DFT results

compound & system & functional & remark & Y 3d binding energy shift without final-state screening, with zero at the mean line inside the amorphous Y₂O₃ film [eV] \\
\hline
amorphous Y₂O₃ film on amorphous SiO₂ & model's only Y atom bonded to eight O in the amorphous Y2O3 in a stack & PBEsol on HSE06 geometries & atoms' shifts narrowly missed their lab check; one small model of the interface & 0.55 \\